First-principles data

| Crystal | Space group | Case | Functional | Remark | Result |
|---|---|---|---|---|---|
| BaCuPS4 | I-4 | - | HSE06 hybrid DFT | - | volume per atom 26.9 Å³ per atom |
| CaCo2Sb2 (100) | I4/mmm | film 8.5 angstroms in thickness | r2SCAN meta-GGA | - | surface formation energy 0.75 J/m² |
| Co4Sb4Te3S | P1 | - | r2SCAN meta-GGA | - | ρ 7.873 g/cc; average nearest-neighbour interatomic distance 2.485 Å; cell length a 6.132 Å; b lattice parameter 6.386 Å; cell length c 6.400 Å; avg. distance from S to its 4 NNs 2.512 Å |
| In7P2Sb5 | Cm | neutral In-on-Sb antisite defect (site 4 of 5), 42 atoms per supercell, pure elements as reference | r2SCAN+D3(BJ) | - | E_form 1.53 eV |
| MgPb3SnS5 | Cm | neutral interstitial Pb, 30-atom host supercell | HSE06 hybrid DFT | - | theoretical largest spacing between adjacent energy levels near the Fermi level 0.703 eV; theoretical electronic gap between occupied and empty levels 0.703 eV |
| YTiIr2Al | I-4m2 | neutral vacant Ir site, 25 atoms per supercell, pure elements as reference | rSCAN | doubtful: it includes the strain energy of another functional's geometry | E_form 3.17 eV |
| Mg4AuSn | R-3m | neutral O interstitial, 24-atom cell | GGA-PBEsol | - | density of states N(E) averaged over approximately EF ± 0.4 eV 0.383 states/eV per atom |
| Pb4SnSeTe4 | I4mm | - | HISS | - | theoretical energy band gap 0.64 eV |
| MgWRh2 | P4/mmm | (110) surface, 8.1 Å film | DFT-LDA | - | surface formation energy 2.43 J/m² |
| Pd5Si | Cmcm | neutral vacant Pd site (next to 12 Pd), Si-rich limit, 36-atom supercell | r2SCAN+D3(BJ) | - | E_form 0.91 eV |
| MgSn3O4 | C2/m | free-standing 2D crystal, 1 monolayer | HSE06+D3 | - | conduction band minimum below the vacuum level 2.44 eV |
| LaYNi2Ge4 | C2 | As-on-Ge substitution (site 1 of 4), 1 of 16 replaced | BEEF-vdW | - | density of states N(E) averaged over approximately EF ± 0.4 eV 0.438 states/eV per atom |
| La2FeAlO6 (100) | I4/m | film 10.8 angstroms in thickness | r2SCAN+rVV10 | not the ground state | conduction band minimum below the vacuum level 4.04 eV |
| TiPd6Bi | P4/mmm | - | r2SCAN meta-GGA | - | density of states N(E) averaged over approximately EF ± 0.4 eV 0.498 states/eV per atom |
| HoFe2B2 (100) | I4/mmm | film 3.6 angstroms in thickness | PBEsol+SOC | - | surface formation energy 2.42 J/m² |
| L12 TiIr3 | Pm-3m | Cd substituting for Ir, 1 in 24 | r2SCAN meta-GGA | - | density of states N(E) averaged over approximately EF ± 0.4 eV 0.657 states/eV per atom |
| Cr2Al3 (001) | P4_132 | film 12.9 angstroms in thickness | GGA-PBEsol | doubtful | total magnetic moment per atom 0.03 μ_B/atom |
| NbAu4 | I4/m | - | WC | - | density of states N(E) averaged over approximately EF ± 0.2 eV 0.919 states/eV per atom |
| MgGeN2 | I-42d | - | GGA-PBEsol | - | harmonic mean of the directional hole effective masses 0.534 m_e; G_Hill 78.80 GPa; modulus of elasticity (Hill average) 202.2 GPa; C11 243.9 GPa; C12 100.2 GPa |
| Co3Pt4Ni | I4/mmm | (100) surface, 7.5 Å film | r2SCAN meta-GGA | - | vacuum work function 5.04 eV |
| RhAsS | P213 | - | GGA-PBEsol | - | volume per atom 15.9 Å³ per atom |
| Zr2IrNi3Si4 | P-4m2 | Hf-on-Zr substitution, 1 of 8 replaced | GGA-PBEsol | - | ΔE_sub 0.39 eV |
| MgYAl4 | - | (100) film, about 9 Å thick ({11-20} on the underlying hexagonal axes), with Cd for the outermost Mg | HSEsol | - | vacuum work function 4.13 eV |
| CaPdPtGe2 | P4/nmm | - | DFT-LDA | - | density of states N(E) averaged over approximately EF ± 0.2 eV 0.452 states/eV per atom |